{"formula": "bare W(110)", "case": "surface W atom (bonded to 10 W, and to Ti of the adsorbate; 0.1 Å below the adsorbate-free surface's top heavy atom; W-W 2.63 to 3.27 Å, W-adsorbate Ti 3.26 Å) beside the adsorbed product of the step Ti(NMe2)4 → Ti(NMe2)3* + NMe2*, coverage 0.88 per nm²", "xc": "r²SCAN on r²SCAN+rVV10 geometries", "remark": "the product may have lower forms", "Bader charge on W in the ground state [e]": -0.13, "net Bader charge of the core-ionized tungsten atom, core-hole charge included [e]": -0.71}